Calculated properties

We ran r²SCAN+rVV10 on the reaction Si-O + HF → Si-F + H-O of one molecule with one Si-O bond in borophosphosilicate glass with three B and two P to 14 Si (modelled as Si28B6P4O75) (at one 1.61 Å bond picked as typical, with the attacked Si bonded to 4 O, and the leaving O to 2 Si at an angle of 150° to the bond, at the transition state) (remark: the glass is a bond-switching model) and found that its magnitude of the imaginary frequency with all other glass atoms fixed is 347 1/cm, its distance of the departing oxygen atom from the attacked silicon atom is 1.77 Å, its distance between the attacked Si and the F of the molecule is 1.93 Å, its distance between the attacking molecule's fluorine and the transferring hydrogen is 1.30 Å and its internuclear distance r from the migrating H to the leaving-group O is 1.10 Å.

When the gas-phase reaction Ti(OiPr)4 + H2O → Ti(OH)(OiPr)3 + iPrOH is calculated with ωB97M-V//PBE0-D3(BJ) (remark: not checked against measurements; the saddle lies below the separated products; the barrier from the reactants' complex may be much higher), the one-step barrier height in enthalpy at 298 K with respect to the free reactants is 13.9 kJ mol⁻¹, the ΔG‡ (298 K, 1 bar), one step, relative to separated reactants is 60 kJ mol⁻¹, the ΔG‡ (500 K, 1 bar), one step, relative to separated reactants is 91 kJ mol⁻¹ and the ΔG‡ (700 K, 1 bar), one step, relative to separated reactants is 122 kJ mol⁻¹.

When (cyclopentadienyl)tris(dimethylamido)hafnium adsorbed on a full inhibitor layer of 1,2,4-triazole (bound by triazole + OH* → C2H2N3* + H2O; 3.4 per nm²) on amorphous SiO₂ surface bearing 4.1 OH groups per nm² (1.45 nm² cell, gas at 10 Pa) is calculated with transition-state theory on rev-vdW-DF2//r²SCAN+rVV10 (remark: not checked against measurements; one patch of a glass that a learned potential made; the slab has a lower form; with estimated vibrations), the log10 of the equilibrium fractional coverage by the intact molecule at 250 °C, ignoring reactions is -8.6.

We ran DFT-r2SCAN on an O atom (bonded to 3 Ga; 3.03 Å from the defect) at an O vacancy (charge 0; the missing O was bonded to 1 In, 1 Ga and 2 Zn; nearest metals Zn at 1.7 Å, Ga at 1.8 Å, Zn at 2.3 Å, In at 2.4 Å and Zn at 2.9 Å) in amorphous InGaZnO₄ cooled from the melt at 3 K/ps (remark: such values missed their lab check; a learned potential made the glass) and found that its oxygen-17 quadrupolar coupling C_Q is 4.59 MHz and its ηQ is 0.70.

When the gas-phase reaction RuF5 + H2 → RuHF4 + HF is calculated with PBE0-D3(BJ) (remark: not checked against measurements; oxidative addition wasn't searched), the one-step barrier height in enthalpy at 298 K with respect to the free reactants is 37.6 kJ mol⁻¹ and the entropy of the transition state relative to the separated reactants at 298 K and 1 bar, single step is -117 J/(mol K).

We ran r²SCAN on r²SCAN+rVV10 geometries on a surface O atom (bonded to 3 Hf, and to Hf of the adsorbate; 1.2 Å below the adsorbate-free surface's top heavy atom) beside reacted HfCl4 (split into Cl3Hf (on Hf and O) and Cl (on Hf)) on (1̄11)-oriented monoclinic HfO₂ after surface hydroxylation (2.3 × 10¹⁴ terminal and 2.3 × 10¹⁴ bridging OH groups/cm²) (coverage 0.76 per nm²) (remark: other products may be lower) and found that its atoms-in-molecules (AIM) charge on O in the ground state is -1.36 e and its Bader charge on core-ionised O, counting the hole's positive charge is -0.84 e.

We ran DFT-r2SCAN on interstitial Si in ceria (CeO2) (Fm-3m) and found that its net atomic charge of Si from Bader analysis, defect charge state +4 is 3.29 e.

When the reaction Zn(C2H5)2* + MoOF4* → Zn(C2H5)2F* + MoOF3* on Mo(110) is calculated with harmonic transition-state theory on optB88-vdW//rev-vdW-DF2 (remark: the same calculation in rev-vdW-DF2 missed its lab check on barriers; the barrier may be too low, as DFT didn't follow the whole path), the log10 of the forward rate coefficient in s⁻¹ per surface site at 200 °C, for unit coverages of the reactants is 10.1, the log10 of the forward rate coefficient in s⁻¹ per surface site at 300 °C, for unit coverages of the reactants is 10.6 and the log10 of the forward rate coefficient in s⁻¹ per surface site at 400 °C, for unit coverages of the reactants is 10.9.